First-principles data

We ran r2SCAN+U on InCrAsO6 in P42nm and found that its me* (∥ ab) is 4.8 mₑ and its effective mass of electrons along the crystallographic c axis is 36 mₑ.
When Co2PaReO8 in Cmmm is calculated with r2SCAN+U, the effective mass of electrons along the crystallographic c axis is 0.93 mₑ, the electron mass parallel to the b-axis is 3.1 mₑ and the conduction-band effective mass along a is 31 mₑ.